DFT results

We ran r2SCAN meta-GGA on Pd₄BiSe (Imma) and found that its enthalpy of formation is -0.21 eV atom⁻¹.